Simulation summary

HSE06 hybrid DFT predicts that Al4Pt2RhRu(110) in P4mm, no. 99 (film thickness 10.9 Å) has an electron work function of 4.84 eV.
r2SCAN+D3(BJ) predicts that Al3CePd(100) in I4mm, no. 107 (film thickness 10.6 Å) has an electron work function of 4.09 eV.
r2SCAN meta-GGA gives Co3CuNi3(10-10) in P63/m, no. 176 (film thickness 11.3 Å) an electron work function of 4.51 eV.
vdW-DF-C09 predicts that CoHfSi(010) in Pnma, no. 62 (film thickness 3.8 Å) has an electron work function of 4.05 eV.
DFT (PBEsol) gives the (110) surface of RuPdGa2 in P4/mmm (8.6 Å film) an electron work function of 4.85 eV.
vdW-DF3-opt1 gives Au2In3PtY3(10-10) in P-62m, no. 189 (film thickness 19.9 Å) an electron work function of 3.72 eV.
DFT (PBEsol) gives a film, in (100) orientation, of Al3PdSr (thickness ≈ 13 Å, Mg substituted for the outermost Al) an electron work function of 3.48 eV.
r2SCAN meta-GGA predicts that Bi3La(100) in I4/mmm, no. 139 (film thickness 4.7 Å) has an electron work function of 3.74 eV.